| formula | space group | case | functional | remark | work function Φ [eV] | measured |
|---|---|---|---|---|---|---|
| La1 Sr2 Te3 | - | (11-20) film, about 9 Å thick ({110} on the underlying cubic axes), with Ca for the outermost Sr | r2SCAN | - | 3.0 | - |
| face-centered cubic Zr (110) | - | 14.2 Å film | r2SCAN+rVV10 | - | 3.3 | Zr (P63/mmc): work function 3.9 eV (thermionic emission) |
| Au1 La3 Zn2 | - | (110) film, about 8 Å thick, with Ag for the outermost Au | PBEsol | - | 3.2 | - |
| Mg1 Sn1 Zr2 (100) | I4/mmm, no. 139 | 4.3 Å film | r2SCAN+D3(BJ)-ATM+SOC | - | 3.8 | - |
| Co2 Fe5 Ni1 Pt2 (110) | P4mm, no. 99 | 5.7 Å film | HSE06 | - | 4.7 | - |
| NiSe2 | P-3m1 | sheet, 2 layers | r2SCAN | - | 5.2 | - |
| Ca4Mg | I4/m | (110) surface, 13.6 Å film | r2SCAN+rVV10 | - | 2.9 | - |
| Cu1 Ga1 La1 Pd1 (11$\bar{2}$0) | R3m, no. 160 | 8.7 Å film | r2SCAN | - | 3.8 | - |
| Cr4 V3 (11$\bar{2}$0) | R3m, no. 160 | 10.1 Å film | PBEsol | - | 4.8 | - |
| Ag2 B1 Pd6 (111) | Fm$\bar{3}$m, no. 225 | 4.6 Å film | HSE12s | doubtful | 4.9 | - |
| Ru2 W1 Zn1 (110) | P4/mmm, no. 123 | 8.6 Å film | r2SCAN+D3(BJ)-ATM | - | 5.0 | - |
| Mg4PtSi2 | R-3m | (11-20) surface, 4.4 Å film | HISS | - | 3.7 | - |
| Ge2 In4 Sr3 (010) | C2/m, no. 12 | 9.2 Å film | BEEF-vdW | - | 3.9 | - |
| Sc4IrCu2Zn | R-3m | (10-10) surface, 5.3 Å film | rev-vdW-DF2 | - | 3.5 | - |
| Cu1 Nb2 Ti1 (110) | P4mm, no. 99 | 9.2 Å film | r2SCAN | - | 4.4 | - |
| Au1 In2 Ni1 (10$\bar{1}$0) | P$\bar{3}$m1, no. 164 | 14.4 Å film | HSE06 | doubtful | 3.9 | - |
| Au2 Ba1 Ga1 Mg1 (100) | I$\bar{4}$m2, no. 119 | 6.6 Å film | r2SCAN+SOC | - | 3.2 | - |
| Nb2 O8 Ti1 V1 (010) | Imm2, no. 44 | 10.0 Å film | HSE06 | doubtful: a label or description may not fit the structure that was computed | 4.8 | - |
| Cu3 Ga6 La2 (10$\bar{1}$0) | P$\bar{6}$2m, no. 189 | 13.1 Å film | PBEsol | doubtful: the cells may differ in a second way, such as a distortion that only some of them made, so their differences needn't come from the stated change | 3.6 | - |
| Rh8 V1 | - | (100) film, about 8 Å thick ({110} on the underlying cubic axes), with Ir for the outermost Rh | LDA | - | 4.8 | - |
| Co3 Ni2 Pd1 (110) | P4/mmm, no. 123 | 3.5 Å film | PBEsol | - | 4.9 | - |
| Cu1 Nb1 Ru1 (110) | I4mm, no. 107 | 4.6 Å film | BEEF-vdW | - | 4.8 | - |
| La5Ag4 | C2/m | (010) surface, 6.0 Å film | vdW-DF-cx | - | 2.4 | - |
| Cr8 V1 (100) | I4/mmm, no. 139 | 8.5 Å film | HSE12s | - | 3.8 | - |